DFT results

Q: What does r2SCAN+rVV10 give for an N atom (in C2H10N3Si; bonded to 2 H and N) of the adsorbed product of the step N-SiH(NMe2)2* + N2H4 → N-SiH(NMe2)(NHNH2)* + HNMe2 (earlier: SiH(NMe2)3 binds at N-H and loses NMe2 as HNMe2) on β-Si3N4(0001) surface with 6.0 NH2 and 6.0 NH groups per nm² (0.67 nm⁻² coverage) (remark: the product may have lower forms)?
A: The bond length d(N-H) is 1.02 Å, the N–N bond length is 1.44 Å and the Δz above the uppermost heavy atom of the adsorbate-free surface is 2.0 Å.